formula; space group; system; method; remark; surface energy [J/m²]
CoIn2; I4/mcm; (101)-oriented surface, t_film = 4.2 Å; DFT-PBEsol; doubtful: the cells may differ in a second way, such as a distortion that only some of them made, so their differences needn't come from the stated change; 0.99
MgPb3S2Se2; R3m; (11-20) surface, 8.2 Å film; DFT-r2SCAN; doubtful: it includes the strain energy of another functional's geometry; 0.27
CaAg2In; P63/mmc; (10-10) surface, 4.1 Å film; SevenNet-l3i5 (machine-learned potential); -; 0.79
SrSbO2Cl; Cmcm; (100)-oriented surface, t_film = 5.6 Å; DFT-HSE06; -; 0.68
Ta2WC3; I4/mmm; (001)-oriented surface, t_film = 6.6 Å; TM; doubtful: it includes the strain energy of another functional's geometry; 1.77
Sc4Pt2CuZn; R-3m; (11-20)-oriented surface, t_film = 4.6 Å; HISS; doubtful: it includes the strain energy of another functional's geometry; 1.30
gamma-MnO2; C2/m; (001)-oriented surface, t_film = 15.0 Å; SevenNet-0 (machine-learned potential); not the ground state; 0.55
KRuO3; R-3m; (10-11)-oriented surface, t_film = 13.4 Å; DFT-HSE06; doubtful: it includes the strain energy of another functional's geometry; 0.19
LaRhSi; P213; (001)-oriented surface, t_film = 6.3 Å; r2SCAN+D3(BJ)+SOC; -; 1.63
LaY4Al2; R-3m; (10-11)-oriented surface, t_film = 13.5 Å; DFT-r2SCAN; -; 1.02
CaCoSb2; P4/nmm; (100)-oriented surface, t_film = 8.5 Å; DFT-r2SCAN; -; 0.67
Na3LiWO5; P-1; (110)-oriented surface, t_film = 8.7 Å; GAM; doubtful: it includes the strain energy of another functional's geometry; 0.32
Tl2HgSnTe4; I-42m; (100)-oriented surface, t_film = 8.4 Å; DFT-r2SCAN; -; 0.17
MoIr5; C2/m; (100)-oriented surface, t_film = 12.2 Å; DFT-PBEsol; -; 3.35
TiNi2Cu; Pmmn; (100) surface, 8.3 Å film; HSE12s; doubtful: it includes the strain energy of another functional's geometry; 1.99
Ru2CoCu; P-6m2; (11-20)-oriented surface, t_film = 3.9 Å; DFT-r2SCAN; -; 2.46
Hf4NiSi; P4/mcc; (101) surface, 6.0 Å film; PET-OMat-S (machine-learned potential); -; 1.85
Ba2Pt2Al; R-3m; (11-20)-oriented surface, t_film = 8.7 Å; DFT-HSE06; doubtful: it includes the strain energy of another functional's geometry; 0.60
ScMnGe; P4/nmm; (100)-oriented surface, t_film = 9.5 Å; BEEF-vdW; doubtful: it includes the strain energy of another functional's geometry; 1.71
Ta5W2; R-3m; (0001)-oriented surface, t_film = 13.0 Å; EAM (force field); -; 2.71
Hf2Mn3Ge; P63/mmc; (10-10)-oriented surface, t_film = 12.8 Å; SOGGA; doubtful: it includes the strain energy of another functional's geometry; 2.89
Ti4N3; I4/mmm; (100) surface, 8.4 Å film; r2SCAN+D3(BJ); -; 2.10
BeZn2Se2Te; P3m1; (11-20)-oriented surface, t_film = 9.9 Å; DFT-PBEsol; -; 0.44
Pd5Au2Sb; I4/mmm; (100) surface, 8.2 Å film; PET-OMat-S (machine-learned potential); -; 1.14
Sr2ZrTiO6; I4/m; (100)-oriented surface, t_film = 11.2 Å; MACE-MPA-0 (machine-learned potential); -; 0.90
CsAuTe; Pmma; (001)-oriented surface, t_film = 14.5 Å; r2SCAN+D4+SOC; doubtful: it includes the strain energy of another functional's geometry; 0.14
ScTiN; Pnma; (010)-oriented surface, t_film = 9.4 Å; PET-OMat-S (machine-learned potential); -; 1.71
MoInO4; P21/c; (001)-oriented surface, t_film = 3.6 Å; DFT-r2SCAN; doubtful: it includes the strain energy of another functional's geometry; 0.80
RbTl2F7; Cmmm; (100)-oriented surface, t_film = 6.9 Å; N12; doubtful: it includes the strain energy of another functional's geometry; 0.19
MgCu2SiSe3Te; Cm; (010)-oriented surface, t_film = 16.3 Å; optPBE-vdW; doubtful: it includes the strain energy of another functional's geometry; 0.56
Ba2GaAsP; Pmmn; (100)-oriented surface, t_film = 6.4 Å; DFT-r2SCAN; -; 0.47
CuGaGe; F-43m; (110)-oriented surface, t_film = 6.1 Å; HISS+SOC; doubtful: it includes the strain energy of another functional's geometry; 0.90